Calculated properties

Compound; Space group; Theory; Remark; Magnetic moment [μB per atom]
CaC3H3Br2; P-3; DFT-r2SCAN; -; 0.0
MnCu3Sb2 (manganese copper antimonide); P4mm; DFT-r2SCAN; the magnetic order is undecided; 0.7
SrRhAsF; P4/nmm; DFT-r2SCAN; the magnetic order is undecided; 0.1
Ir6ZnGa5; Immm; DFT-r2SCAN; -; 0.0
InS2 (indium sulfide); C2/m; optB86b-vdW; -; 0.0
In2Zr6C3Se6; P6_3/m; DFT-r2SCAN; -; 0.0
lithium orthovanadate; P-43m; r2SCAN+rVV10; -; 0.0
Ba9Hg2Te9 (barium mercury telluride); I4/mmm; r2SCAN+rVV10; -; 0.0
VMoO2 (vanadium molybdenum oxide); Pc; r2SCAN+U; -; 0.0
BaSrHf2O6 (barium strontium hafnium oxide); Fm-3m; DFT-r2SCAN; -; 0.0
Zr3Ta6C7; P-31m; DFT-PBEsol; -; 0.0
SrMn11SeS11; Cm; DFT-HSE06; the magnetic order is undecided; 0.2